DFT results

[DFT (r2SCAN)] Ta2NbW2Re4(109) surface in I4/mmm: electron work function = 4.77 eV
[DD-RSH-CAM with spin-orbit coupling] Bi2Be2SiO7 in P-42_1m: theoretical DD-RSH-CAM Eg(min. direct) − Eg(fundamental) = 0.10 eV
[DFT (r2SCAN)] BaCu2Si(121) surface in Pmmn: electron work function = 2.68 eV
[r2SCAN+rVV10] In7Te10(01-12) surface in R32 (remark: a learned potential puts a cut that couldn't be used 0.11 J/m² lower): electron affinity (semilocal DFT) = 4.02 eV, ionization potential (semilocal DFT) = 5.34 eV
[DFT (r2SCAN)] Ti2CO(100) surface in I4_1/amd: molecular NH3 adsorption energy (DFT, r2SCAN) = -0.86 eV
[DFT (PBEsol)] ZnRe3N6 in P63/mcm: density = 10.62 g/cm3, formation energy ΔEcp relative to the most competing phases = 32 meV/atom, density of states at the Fermi energy = 0.18 per eV per atom
[DFT (r2SCAN)] Ti8IrTaO20 in I-4: modulus of rigidity (G) = 58 GPa, Young modulus = 158 GPa
[DFT (r2SCAN)] Cu2Nb8O21(010) surface in C2/m (remark: may be polar): γ_surf = 0.81 J m⁻²
[HSEsol] CdSn2F9 in P-1: V/N = 17.0 Å3/atom
[DFT (r2SCAN)] LiAl2SiB3O10 in P-1: formation enthalpy = -2.78 eV atom⁻¹
[r2SCAN+rVV10] Zn6Ga5SbSe16 in P-4: K0 = 47 GPa
[hybrid DFT (HSE06)] NiGeO3 in R-3: net magnetization = 0.00 Bohr magnetons per atom